Q: What does DFT-HSE06 give for the (100) surface of ordered Mg$_{0.5}$Zn$_{0.5}$S (Pna2$_1$, No. 33) (top layer MgZnS$_2$, then MgZnS$_2$, from the bulk band edges)?
A: The E$_{vac}$ − E$_{VBM}$ is 6.98 eV.

Q: What does r2SCAN+U give for the (11$\bar{1}$) surface of thortveitite-type dimanganese diphosphate (top layer half a plane of O, then O and Mn)?
A: The outward shift δz of outer O atoms with respect to mid-slab is -0.18 angstrom.

Q: What does r2SCAN+rVV10 with HSE06 band edges give for Cl on the S site (Cl$_\text{S}$) in tungstenite (tungsten(IV) sulfide) (P6$_3$/mmc, No. 194) (in the growth that favours it most)?
A: The formation energy in the +1 charge state with the Fermi level at the valence band maximum is 0.55 eV and the formation energy in the -1 charge state with the Fermi level at the valence band maximum is 3.18 eV.

Task: estimate the DFT-HSE06 result for N on the O site (N$_\text{O}$) in In$_2$SnO$_5$ (Cmcm, No. 63) (site 4c at 0 0.75 0.25).
Answer: ε(+/0) − E$_v$ 1.07 eV, E$_c$ − ε(+/0) 1.85 eV, ε(0/−) − E$_v$ 1.58 eV and E$_c$ − ε(0/−) 1.34 eV

Q: What does PBE0 give for F on O's site next to a vacancy of O in HfO2 (Pca21)?
A: The ε(3+/2+) − E$_v$ is 4.00 eV, the ε(2+/+) − E$_v$ is 4.12 eV, the ε(+/0) − E$_v$ is 5.48 eV, the ε(0/−) − E$_v$ is 5.69 eV and the ε(−/3−) − E$_v$ is 5.72 eV.

Q: What does r2SCAN+rVV10 with HSE06 band edges give for Al on the Zn site (Al$_\text{Zn}$) in CsTmZnSe$_3$ (Cmcm, No. 63) (in the growth that favours it most) (remark: further charges may be stable)?
A: The formation energy in the +1 charge state with the Fermi level at the valence band maximum is -1.48 eV and the formation energy in the -1 charge state with the Fermi level at the valence band maximum is 4.13 eV.

Task: estimate the r2SCAN with HSE06 band edges result for the O vacancy (Vac$_\text{O}$) in Ba$_5$V$_3$O$_{12}$F (P6$_3$/m, No. 176) (site 12i at 0.09 0.35 0.58) (remark: further charges may be stable).
Answer: ε(2+/+) − E$_v$ 2.84 eV, E$_c$ − ε(2+/+) 2.84 eV, ε(+/0) − E$_v$ 3.48 eV and E$_c$ − ε(+/0) 2.20 eV

Task: estimate the r2SCAN+U result for a neutral O vacancy in Sr2CoWO6 (P-1) (site 2i at 0.29 0.52 0.29, O-rich).
Answer: variation of the total magnetic moment 0.0 μ_B

Task: estimate the r2SCAN with HSE06 band edges result for Vac(Ba) in HfBaSi₃O₉ (P-6c2) (remark: further charges may be stable).
Answer: ε(−/2−) − E$_v$ 1.80 eV and E$_c$ − ε(−/2−) 4.67 eV

Q: What does DFT-r2SCAN give for a neutral Sc vacancy in Ba3Sc2O6 (I4/mmm) (Sc-rich)?
A: The E$_f$ is 12.16 eV.

Q: What does DFT-r2SCAN give for the neutral Cu vacancy (V$_\text{Cu}$) in orthorhombic cupric selenide (site 4c at 0 0.08 0.25, Cu-rich)?
A: The E$_f$ is 0.45 eV.

Task: estimate the DFT-HSE06 result for vanadium on the Si site complexed with a F interstitial defect in 4H-carborundum (remark: shallow levels aren't counted).
Answer: upper limit of the stable charge-state range 2 e and lowest stable charge state q$_{min}$ -2 e

Task: estimate the DFT-r2SCAN result for the (001) surface of CaP4 (P21/c) (ending in Ca over P, from the bulk band edges).
Answer: CBM depth below vacuum 3.24 eV

Q: What does DFT-r2SCAN give for the (100) surface of Gd$_2$Cu$_2$In (P4/mbm, No. 127) (top layer Gd, then Cu)?
A: The outward shift δz of outer Gd atoms with respect to mid-slab is -0.12 angstrom.

Q: What does DFT-r2SCAN give for the (101) surface of GdCu$_2$Si$_2$ (I4/mmm, No. 139) (top layer Cu, then Si)?
A: The work function is 4.85 eV.

Q: What does DFT-r2SCAN give for the (10$\bar{1}$0) surface of ordered Ge$_{0.25}$Si$_{0.75}$O$_2$ (P3$_2$21, No. 154) (top layer half a plane of Si, then 2 O, from the bulk band edges)?
A: The E$_{vac}$ − E$_{VBM}$ is 8.28 eV.